{"compound": "Cu", "system": "(111) film, about 10 Å thick, with In for the outermost Cu", "method": "r2SCAN", "work function φ [eV]": 3.2}
{"compound": "orthorhombic WSi2 (tungsten disilicide)", "space_group": "Immm", "system": "under -0.5% of biaxial strain in the (100) plane", "method": "PBE", "density of electronic states g(E) within roughly 0.4 eV on either side of the Fermi level [states/eV per atom]": 0.125}
{"compound": "cubic Co (cobalt)", "space_group": "Fd-3m", "method": "PBEsol", "total magnetic moment per atom [μB/atom]": 1.7, "experiment": "Co (P63/mmc): saturation moment per atom 1.72 μB (bulk)"}
{"compound": "trigonal Te", "space_group": "P3121", "system": "(10-11) surface, 8.4 Å film", "method": "PBE+D3(BJ)", "remark": "doubtful: it includes the strain energy of another functional's geometry", "γ_surf [J/m²]": 0.9}